Q: What does DFT-HSE06 give for AlZnRhIr (space group No. 215)?
A: The theoretical E_gap is 0.00 eV.